{"compound": "orthorhombic LaNiC2", "space_group": "No. 38", "system": "relaxed using the r2SCAN functional, a the shortest axis and c the longest", "method": "HSE06 hybrid DFT", "areal ballistic conductance for transport normal to the (111) plane [×10¹⁵ S/m²]": 0.452}